RPBE predicts that TlYS2 [R-3m] has a hole mass (harmonic mean over directions) of 0.384 m_e.
revPBE gives Pb3MgNb2O9 [P-3m1, No. 164] (remark: doubtful) a hole mass (harmonic mean over directions) of 0.523 m_e.
PBEsol+D3(BJ) predicts that cubic KCdF3 [Pm-3m, No. 221] (remark: doubtful) has a hole mass (harmonic mean over directions) of 0.935 m_e.
GGA-PBEsol predicts that GaAl2Sb3 [Imm2, No. 44] (+1.5% [010] uniaxial strain) has a hole mass (harmonic mean over directions) of 0.124 m_e, an energy relative to the unstrained cell of 1.523 meV/atom and a uniaxial stress, positive in tension of 1.133 GPa.